the reaction Ta(CH3)3Cl2* + H* → Ta(CH3)2Cl2* + CH4* on Si-terminated TaSi2(10-12) precovered with 13.8 H per nm² (1.53 nm² cell) was studied in harmonic transition-state theory on rev-vdW-DF2 (remark: this method missed its lab check on clean surfaces' barriers; the surface itself rearranges; the layer rearranges into a higher form than its reference, and a lower one may exist; may be too fast, as any rise to the separated fragments isn't counted), where its log10(kf/s⁻¹) at 200 °C, per site at unit coverages equals -1.6, its log10(kf/s⁻¹) at 300 °C, per site at unit coverages equals 0.8 and its log10(kf/s⁻¹) at 400 °C, per site at unit coverages equals 2.4.

Within harmonic transition-state theory on RPBE//rev-vdW-DF2, SiH2Cl2* → SiHCl2* + H* over RuSi(110) in the CsCl structure type, Ru/Si-terminated, carrying 3.1 PF3/nm² (0.97 nm² surface supercell) (remark: it may split as it lands) is found to have a log10 of the forward rate constant in s⁻¹ at 200 °C of 11.0, a log10 of the forward rate constant in s⁻¹ at 300 °C of 11.4 and a log10 of the forward rate constant in s⁻¹ at 400 °C of 11.7.

Within harmonic transition-state theory on RPBE//rev-vdW-DF2, ligand elimination from Ti(N(CH3)2)4* to Ti(N(CH3)2)3* + N(CH3)2* on the I-covered (5.5 per nm²) Si-terminated (111) face of C54-TiSi2 (1.82 nm² surface supercell) (remark: the barrier may be too high, as the path starts above the reactants' lowest state; the layer rearranges into a higher form than its reference, and a lower one may exist; may be too fast, as any rise to the separated fragments isn't counted; the reactant is unbound in this method, so this means little) is found to have a log10 of the forward rate constant in s⁻¹ at 200 °C of -0.8, a log10 of the forward rate constant in s⁻¹ at 300 °C of 1.1 and a log10 of the forward rate constant in s⁻¹ at 400 °C of 2.4.

the reaction Ti(NH2)Cp2* + H* → Ti(NH2)(Cp)* + CpH* on N/Ti-terminated TiN(100) was studied in harmonic transition-state theory on RPBE//rev-vdW-DF2 (remark: the saddle is only one stage's, and another may be higher; the barrier may be far too high, as the path may not begin at the reactant's lowest pose; DFT didn't follow the whole path), where its log10(kf/s⁻¹) at 200 °C, per site at unit coverages equals 0.4, its log10(kf/s⁻¹) at 300 °C, per site at unit coverages equals 2.5, its log10(kf/s⁻¹) at 400 °C, per site at unit coverages equals 4.0 and its log10 of the reverse rate constant in s⁻¹ at 300 °C, per site at unit coverages equals 1.5.

the reaction COOH* → CO2* + H* on Ru(10-15) precovered with 8.9 CO per nm² (1.35 nm² cell) was studied in harmonic transition-state theory on optB88-vdW//rev-vdW-DF2 (remark: the same calculation in rev-vdW-DF2 missed its lab check on clean surfaces' barriers; the layer rearranges into a higher form than its reference, and a lower one may exist; the search may have missed a lower arrangement of the layer), where its log10 of the forward rate constant in s⁻¹ at 200 °C equals 2.1, its log10 of the forward rate constant in s⁻¹ at 300 °C equals 4.0, its log10 of the forward rate constant in s⁻¹ at 400 °C equals 5.3 and its log10 of the reverse rate constant in s⁻¹ at 300 °C, per site at unit coverages equals 2.7.

Within harmonic transition-state theory on RPBE//rev-vdW-DF2, CH3O(ads) → CH3(ads) + O(ads) on RuAl(110) with mixed Al/Ru termination is found to have a log10 of the forward rate constant in s⁻¹ at 200 °C of 0.4, a log10 of the forward rate constant in s⁻¹ at 300 °C of 2.5, a log10 of the forward rate constant in s⁻¹ at 400 °C of 3.9 and a log10 of the reverse rate constant in s⁻¹ at 300 °C, per site at unit coverages of -1.9.

the reaction Si2H6* → SiH3SiH2* + H* on Si-terminated tetragonal WSi2(112) precovered with 4.8 CH3 per nm² (1.24 nm² cell) was studied in harmonic transition-state theory on r²SCAN+rVV10//rev-vdW-DF2 (remark: the same calculation in rev-vdW-DF2 missed its lab check on clean surfaces' barriers), where its log10 of the forward rate constant in s⁻¹ at 200 °C equals 3.5, its log10 of the forward rate constant in s⁻¹ at 300 °C equals 4.8, its log10 of the forward rate constant in s⁻¹ at 400 °C equals 5.7 and its log10 of the reactive sticking coefficient at 300 °C, neglecting site blocking by the layer equals -8.6.

the reaction SiClI2* → SiClI* + I* on Si-terminated Mo5Si3(110) was studied in harmonic transition-state theory on rev-vdW-DF2 (remark: this method missed its lab check on barriers; further bonds break past the saddle), where its log10 of the forward rate constant in s⁻¹ at 200 °C equals 11.2, its log10 of the forward rate constant in s⁻¹ at 300 °C equals 11.5, its log10 of the forward rate constant in s⁻¹ at 400 °C equals 11.7 and its log10 of the reverse rate constant in s⁻¹ at 300 °C, per site at unit coverages equals 3.1.